LaW8O24 in I4/mmm was studied in DFT-HSE06, where its calculated bandgap energy equals 0.00 eV.
Within DFT-r2SCAN, Y4MgZn5 in P4/mmm is found to have a calculated bandgap energy of 0.00 eV.
Within r²SCAN+U+rVV10, K2CoBr5 in I4mm is found to have a calculated bandgap energy of 0.23 eV.
Rb3CePm2S6 in C2/m was studied in DFT-HSE06 (remark: 4f levels left out), where its calculated bandgap energy equals 2.89 eV.
Within DFT-HSE06, C13H15O4P in P2_1 is found to have a calculated bandgap energy of 3.83 eV.
AgBSe2 in P-1 was studied in DFT-HSE06, where its calculated bandgap energy equals 2.34 eV.
K2MnZr2Te6 in C2/m was studied in DFT-HSE06, where its calculated bandgap energy equals 0.93 eV.
Within r²SCAN+U+rVV10, MnThBr6 in P-31m is found to have a calculated bandgap energy of 3.25 eV.
K4Mg2SnGe in Amm2 was studied in DFT-HSE06, where its calculated bandgap energy equals 0.32 eV.
YNbC2 in Pnma was studied in DFT-HSE06, where its calculated bandgap energy equals 0.00 eV.
BaCaIr2N2 in P-4m2 was studied in DFT-r2SCAN, where its calculated bandgap energy equals 0.00 eV.
Within DFT-r2SCAN, Cr4TiSe8 in P-3m1 is found to have a calculated bandgap energy of 0.00 eV.
Within DFT-HSE06, TlHg3Cl7 in C2/m is found to have a calculated bandgap energy of 3.19 eV.
Within r²SCAN+rVV10, Na4HgP2 in R-3m is found to have a calculated bandgap energy of 1.17 eV.
Within r²SCAN+U, Mg3V2Si4O14 in C2/c is found to have a calculated bandgap energy of 1.43 eV.
Within DFT-HSE06, AcInTe2 in R-3m is found to have a calculated bandgap energy of 1.01 eV.